crystal & symmetry & system & theory & result \\
\hline
Y₂AgSe & Cmcm & (110)-oriented surface, film 7.8 angstroms in thickness & DFT-PBEsol & density of states within about 0.2 eV of the Fermi level 0.937 states/eV per atom \\
LaYBC₂ & I4mm & - & WC & density of states within about 0.2 eV of the Fermi level 0.306 states/eV per atom \\
MoPtNi₂ & I4̄m2 & (100)-oriented surface, film 3.6 angstroms in thickness & r2SCAN+rVV10 & density of states within about 0.2 eV of the Fermi level 1.198 states/eV per atom \\
ZrTiNbN3 & C2/c & (010) surface, 4.7 Å film & DFT-r2SCAN & density of states within about 0.2 eV of the Fermi level 0.594 states/eV per atom \\
Hf₂MoPtSi₂ & Pmn2₁ & (100)-oriented surface, film 11.1 angstroms in thickness & DFT-PBEsol & density of states within about 0.2 eV of the Fermi level 0.619 states/eV per atom \\
TiTaMoIr & - & (110)-oriented slab, ca. 9 Å thick, outermost iridium exchanged for rhodium & HISS+SOC & density of states within about 0.2 eV of the Fermi level 0.462 states/eV per atom \\
WP₂ (tungsten diphosphide) & C2/m & (100)-oriented surface, film 11.1 angstroms in thickness & r2SCAN+SOC & density of states within about 0.2 eV of the Fermi level 0.397 states/eV per atom \\
TaPd & P4/mmm & (110)-oriented surface, film 11.8 angstroms in thickness & WC & density of states within about 0.2 eV of the Fermi level 0.903 states/eV per atom \\
Mn₂AlSi & P4/mmm & (110)-oriented surface, film 6.1 angstroms in thickness & DFT-r2SCAN & density of states within about 0.2 eV of the Fermi level 0.543 states/eV per atom; spin polarisation near the Fermi level -23.24 %; largest spin moment on one atom 3.367 μB \\
Fe₂CoNi & Pmmm & - & DFT-PBEsol & density of states within about 0.2 eV of the Fermi level 1.104 states/eV per atom; mean Fermi velocity 2.793 10⁵ m/s; spin polarisation near the Fermi level -36.24 %; shear modulus (Hill average) 76.08 GPa; Young's modulus (Hill average) 201.1 GPa; largest spin moment on one atom 2.467 μB \\
SrCu₃ & R3̄m & - & r2SCAN+D3(BJ) & density of states within about 0.2 eV of the Fermi level 0.363 states/eV per atom; mean Fermi velocity 6.902 10⁵ m/s \\
RuIr₈ & I4/mmm & - & HISS & density of states within about 0.2 eV of the Fermi level 0.576 states/eV per atom \\